compound & symmetry & theory & density of electronic states g(E) within roughly 0.2 eV on either side of the Fermi level [states/eV per atom] \\
\hline
ZrTi2VSi4 & Pmm2 & GGA-PBEsol & 0.565 \\